DFT results

According to RPA on RPBE's orbitals, for r2SCAN's lowest face, SmPd2Al3 (#191) has a surface energy in the random phase approximation of 1.65 J m-2.
According to r2SCAN, Ba3IrN3 (#176) has a shear modulus μ of 30 GPa and a Young's modulus of elasticity of 77 GPa.
At the RPBE level, the (11-1) surface of CuSn2Sb3 (Cc) (remark: on the Sb side of (11−1), C next to Cu, O to Sb and Sn) shows a RPBE dissociative adsorption energy of CO2 (adjacent fragments) of 1.21 eV.
At the r2SCAN level, Ti2TlC MAX phase shows a shear modulus μ of 97 GPa and a Young's modulus of elasticity of 234 GPa.
According to r2SCAN+rVV10, Ag2InTe3 (#9) has a V/N of 32.3 Å3/atom.
According to r2SCAN, a (110)-oriented Nb3Ga surface (#86) has a work function Φ of 4.03 eV.
At the LDA level, the (001) surface of TaSn2 (Fddd) shows a specific surface energy of 1.32 J m-2.
According to r2SCAN, Sm8Pd7BiSb16 (#119) (remark: 4f moments left out) has a net magnetic moment μ of 0.00 μB/atom.